Calculated properties

| compound | symmetry | system | theory | remark | result |
|---|---|---|---|---|---|
| silicon (Si) | - | Au_{Si}-Sb_{Si} associate, charge -1, spin 1/2, about Cs symmetry, nucleus: Si with 3 Si at 2.32 to 2.37 Å and 1 Au at 2.37 Å, 2.37 Å from the atom with the most spin, mean of 2 alike | DD-PBE0 on HSE06 geometries | - | net spin on the atom (in its Voronoi cell) 0.171 electrons |
| corundum (aluminium oxide) | - | La_{Al}-Y_{Al} associate, charge +2, spin 1, about C1 symmetry, nucleus: O with 3 Al at 1.87 to 2.01 Å and 1 O at 2.11 Å, with the most spin | HSE | - | net p spin on the atom (in its PAW sphere) 0.498 electrons |
| initially bare bixbyite Y2O3(111), after adsorbing 3.1 HBr per nm² | - | 1.94 nm² cell | HSE06//r2SCAN+rVV10 | a rebuilt layer, which a real surface needn't reach | shift of the vacuum level from the unmodified surface (against the potential deep in the slab) 0.45 eV |
| zircon-type hafnium orthosilicate | - | Cu_{Hf} center, charge 0, spin 3/2, about Cs symmetry, nucleus: Cu with 6 O at 1.98 to 2.18 Å, part of the defect and with the most spin | HSE | a lower, rearranged state exists; the ground state is unsure | net spin on the atom (in its Voronoi cell) 1.083 electrons; net s spin on the atom (in its PAW sphere) -0.006 electrons; net p spin on the atom (in its PAW sphere) -0.007 electrons; net d spin on the atom (in its PAW sphere) 1.099 electrons |
| reaction Ru(C2H5)Cp(CO)2* → Ru(C2H5)(CO)2* + (Cp)* on Ru(0001) precovered with 1.9 (Cp) per nm² | - | lateral cell area: 1.59 nm² | optB88-vdW//rev-vdW-DF2 | the same calculation in rev-vdW-DF2 missed its lab check on clean surfaces' barriers; DFT didn't follow the whole path; the clean surface's value is doubtful; it binds differently on the clean surface | energy of the transition state less that on the clean surface, both relative to the gas 0.37 eV |
| SiO2/4H-SiC(1-100) stack | - | Si atom (bonded to 4 O at 1.58 to 1.80 Å; 2.6 Å from the defect's centre; 3.8 Å into the amorphous SiO2 from the interface) at an O vacancy (charge +2; 5.4 Å into the amorphous SiO2 from the interface) in a stack | r2SCAN ΔSCF on HSE06 geometries | atoms' shifts narrowly missed their lab check; one small model of the interface; the frozen core made Si's shifts 12% too large in test molecules; includes this model's interface dipole | core-level Si 2p binding-energy shift (relative to the mean line inside the 4H-SiC without the defect) 4.84 eV |
| amorphous InGaZnO_x (In/Ga/Zn molar ratio 10/1/1) | - | O atom (bonded to 3 In and 2 Zn; to 3 In and 1 Zn without the defect; 3.06 Å from the defect) at interstitial H (charge -1; as a hydroxyl; nearest metals Ga at 2.4 Å, In at 2.6 Å, In at 2.7 Å, In at 2.7 Å and In at 3.2 Å) | HSE06 on r2SCAN geometries | such values missed their lab check; a learned potential made the glass; metals trap two of the electrons, and in HSE06 such forms are almost never as stable as charge +1; includes a lasting rearrangement of the glass; the sign means little, as η is near 1 | quadrupole coupling C_Q of ¹⁷O 2.08 MHz |
| beta-gallia | C2/m | Na_{Ga} center, 4i lattice site, nearest-neighbour shell of 6 O atoms, mean separation 1.99 Å | DD-RSH-CAM | the host's gap may be too wide | transition level above valence band (+4/+1) 1.17 eV; transition level below conduction band (+4/+1) 4.55 eV; transition level above valence band (+1/0) 1.91 eV; transition level below conduction band (+1/0) 3.82 eV; transition level above valence band (0/-1) 2.52 eV; transition level below conduction band (0/-1) 3.21 eV |
| gallium zinc oxide (amorphous, 5 Ga per 1 Zn) | - | O atom (bonded to 2 Ga and 1 Zn at 1.92 to 1.96 Å), pristine structure from quench run 4 | LAK on r2SCAN geometries | such values missed their lab check; a learned potential made the glass; the sign means little, as η is near 1 | quadrupole coupling C_Q of ¹⁷O -3.31 MHz |
| aqueous oxidation of the Si-As bond of SiF3-AsH2 (a cluster model of arsenic-doped silicon) by HO2⁻ | - | stepwise oxidative pathway, 1 M etchant, 3 added explicit waters | r2SCAN-D4/SMD//B3LYP-D4 | this method missed its lab check | Gibbs energy of the reactant complex relative to the separated reactants (25 °C) 23.7 kJ/mol; Gibbs energy of the intermediate relative to the separated reactants (adduct, 25 °C) -54.4 kJ/mol; Gibbs energy of the second transition state relative to the separated reactants (As-O forms, Si-As breaks, O-O breaks and H transfer, 25 °C) -56.1 kJ/mol; Gibbs energy of the product complex relative to the separated reactants (25 °C) -440.0 kJ/mol |
| gallium zinc oxide (amorphous, 1 Ga per 2 Zn) | - | Zn atom (bonded to 4 O; 2.67 Å from the defect) at interstitial H (charge -1; as a hydroxyl; nearest metals Ga at 2.5 Å, Zn at 2.6 Å, Ga at 2.7 Å, Zn at 2.7 Å and Zn at 2.7 Å) | r²SCAN | such values missed their lab check; a learned potential made the glass; metals trap two of the electrons, and in HSE06 such forms are almost never as stable as charge +1 | quadrupole coupling C_Q of ⁶⁷Zn 26.2 MHz; field-gradient asymmetry η 0.85 |
| homogeneous gas reaction SiH3N(CH3)2 + GeH2 → CH3N(CH3)SiH2GeH3 (bond insertion) | - | - | r2SCAN-D4//ωB97X-D3(BJ) | the same calculation in ωB97M-V missed its lab check on activation energies; part of the path wasn't followed, so the barrier may be higher | transition-state enthalpy at 298 K (relative to the separated reactants, singlet path) -81.5 kJ/mol |
| pristine (111) facet of Au | - | ordered monolayer of the phosphonic acid C7H9O3P (R-PO(OH)2 → RPO3H* + ½ H2, R = benzyl), packing density 4.58 molecules/nm², 2 per supercell | optB88-vdW on rev-vdW-DF2 geometries | not checked against measurements; without the herringbone reconstruction | reaction energy per molecule (from the uncoated surface and the gas, negative if favourable) -1.02 eV |
| a-SiO2 with 4.1 surface OH sites per nm² | - | band of the antisymmetric C-H stretch of CH3 bonded to Si (4 modes per cell) at the reacting site after the step O-H* + SiMe3(NEt2) → O-SiMe2(NEt2)* + CH4, A_cell = 1.5 nm² | GGA-PBEsol | not checked against measurements; one small patch, and a learned potential made the glass; the product may have lower forms | infrared intensity (per cell, field normal to the surface) 4.1 km/mol |
| Σ3 (111) symmetric tilt grain boundary about the [1-10] axis in CsCl-type RuAl, with Mo substituting for Ru | - | GB solute coverage = 6.49 atoms nm⁻² | r2SCAN + Landauer transport | this method missed its lab check on pure metals' clean boundaries; may not be converged | specific resistance added to the clean boundary's 1.43 fΩ m²; specific resistance 2.94 fΩ m²; mean electron reflection probability 80.3 %; Landauer conductance per area 0.2734 ×10¹⁵ S/m² |
| indium zinc oxide (amorphous, 2 In per 1 Zn) | - | O atom (bonded to 2 In and 2 Zn; 3.20 Å from the defect) at an O vacancy holding two H (charge 0; as two H on metals; the missing O was bonded to 4 In; nearest metals In at 2.1 Å, In at 2.3 Å, In at 2.4 Å, In at 2.8 Å and Zn at 3.7 Å) | r²SCAN | not checked against measurements; a learned potential made the glass; with the core hole its sign may differ | initial-state O 1s binding-energy shift (relative to its element's mean in the defect-free film) 0.54 eV; initial-state O 1s binding-energy shift (relative to the same atom without the defect) -0.09 eV |